Computed values

BeMn3Te4 (space group P-4m2, no. 115), +2.25% strain along [110], no Poisson relaxation | GGA-PBEsol | electron effective mass 5.12 m₀